Computed values

isolated Ca atom on a suspended pristine 1H-NbS2 monolayer, at the transition state for passing through / rev-vdW-DF2 / E_def(sheet): 5.45 eV
one Mo atom on a free-standing trigonal-prismatic (1H) MoS2 monolayer missing one S atom from its upper face, at the transition state for passing through / r²SCAN+rVV10 / E_def(sheet): 5.84 eV
one Zn atom on free-standing monolayer 1T-SnS2 with one S vacancy in the upper face, at the transition state for passing through / r²SCAN+rVV10 / E_def(sheet): 2.34 eV
one Al atom on free-standing monolayer 1H-MoS2 with a 21.8° tilt boundary of pentagons and heptagons, with Mo-Mo bonds, at the transition state for passing through / r²SCAN+rVV10 (remark: the top is a crossing of two electronic states) / E_def(sheet): 0.30 eV